Task: estimate the GGA-PBEsol result for a (001)-oriented surface of orthorhombic WTa₂Si₆ in C222 (19.6-Å-thick slab).
Answer: surface energy γ 2.47 J m⁻²

Q: What does LAK give for a (110)-oriented surface of tetragonal LuYN₂ in P4/mmm (4.7-Å-thick slab) (remark: doubtful: it includes the strain energy of another functional's geometry)?
A: The surface energy γ is 1.00 J m⁻².

Task: estimate the WC result for a (001)-oriented surface of monoclinic AlPO₄ in P2₁ (4.5-Å-thick slab) (remark: doubtful: it includes the strain energy of another functional's geometry).
Answer: surface energy γ 0.43 J m⁻²

Q: What does GGA-PBE give for a (110)-oriented surface of tetragonal RhCo in P4/mmm (5.6-Å-thick slab)?
A: The surface energy γ is 2.37 J m⁻².

Q: What does GGA-PBE give for a (110)-oriented surface of tetragonal ZnCu₄ in I4/m (8.2-Å-thick slab)?
A: The surface energy γ is 1.54 J m⁻².

Q: What does PET-OMAD-S (machine-learned potential) give for a (112̄0)-oriented surface of rhombohedral CdPbSSe in R3m (8.3-Å-thick slab)?
A: The surface energy γ is 0.36 J m⁻².

Q: What does GGA-PBE give for the (001) surface of rock-salt BaSe in Fm-3m (6.7 Å film)?
A: The surface energy γ is 0.27 J m⁻².

Q: What does PET-MAD-S 1.6 (machine-learned potential) give for a (112̄0)-oriented surface of rhombohedral BiSb₃ in R3m (8.8-Å-thick slab)?
A: The surface energy γ is 0.41 J m⁻².

Q: What does r2SCAN meta-GGA give for a (010)-oriented surface of orthorhombic Ta₆CN₅ in Amm2 (13.7-Å-thick slab)?
A: The surface energy γ is 3.46 J m⁻².

Q: What does r2SCAN meta-GGA give for a (010)-oriented surface of B33 NiZr in Cmcm (19.7-Å-thick slab)?
A: The surface energy γ is 1.66 J m⁻².

Q: What does GGA-PBEsol give for the (11-20) surface of InBSb2 in P3m1 (4.0 Å film)?
A: The surface energy γ is 0.27 J m⁻².

Task: estimate the MACE-MPA-0 (machine-learned potential) result for a (101̄0)-oriented surface of hcp Hf (13.9-Å-thick slab).
Answer: surface energy γ 1.83 J m⁻²

Task: estimate the r2SCAN meta-GGA result for a (0001)-oriented surface of hexagonal Zn₃Li in P6₃/mmc (6.6-Å-thick slab) (remark: doubtful: it includes the strain energy of another functional's geometry).
Answer: surface energy γ 0.97 J m⁻²

Task: estimate the SevenNet-l3i5 (machine-learned potential) result for a (112̄0)-oriented surface of trigonal Al₂GaSrAs in P3m1 (6.4-Å-thick slab).
Answer: surface energy γ 0.50 J m⁻²

Task: estimate the PET-MAD-S 1.6 (machine-learned potential) result for a (110)-oriented surface of tetragonal WGeSi in I4mm (4.6-Å-thick slab).
Answer: surface energy γ 1.91 J m⁻²

Task: estimate the PET-OMAD-S (machine-learned potential) result for a (010)-oriented surface of orthorhombic Al₃Ga₂ in Immm (10.3-Å-thick slab).
Answer: surface energy γ 0.82 J m⁻²

Task: estimate the GGA-PBEsol result for a (110)-oriented surface of C11b WSi₂ (15.9-Å-thick slab).
Answer: surface energy γ 2.56 J m⁻²

Q: What does PET-MAD-S 1.6 (machine-learned potential) give for a (001)-oriented surface of rock salt VC in Fm3̄m (10.4-Å-thick slab)?
A: The surface energy γ is 1.26 J m⁻².
In the lab, VC (Fm-3m) shows a mean surface energy of 1.35 J/m².

Task: estimate the PET-OMat-S (machine-learned potential) result for a (112̄0)-oriented surface of trigonal MoTaCN in P3m1 (7.3-Å-thick slab).
Answer: surface energy γ 2.19 J m⁻²

Q: What does optB88-vdW give for a (010)-oriented surface of monoclinic ScYLa₂O₆ in Cm (5.6-Å-thick slab) (remark: doubtful: it includes the strain energy of another functional's geometry)?
A: The surface energy γ is 1.33 J m⁻².

Task: estimate the LDA (VWN) result for the (110) surface of InN in F-43m (14.3 Å film) (remark: doubtful: it includes the strain energy of another functional's geometry).
Answer: surface energy γ 1.53 J m⁻²

Task: estimate the GGA-PBEsol result for the (11-20) surface of layered LiMoO2 in R-3m (5.5 Å film).
Answer: surface energy γ 1.55 J m⁻²

Task: estimate the SevenNet-0 (machine-learned potential) result for a (100)-oriented surface of tetragonal Cu₂SrAs₂ in I4/mmm (4.1-Å-thick slab).
Answer: surface energy γ 0.63 J m⁻²

Q: What does MACE-MPA-0 (machine-learned potential) give for a (001)-oriented surface of tetragonal Au in I4/mmm (10.1-Å-thick slab)?
A: The surface energy γ is 1.07 J m⁻².
When Au (Fm-3m) is measured, the mean surface energy is 1.35 J/m².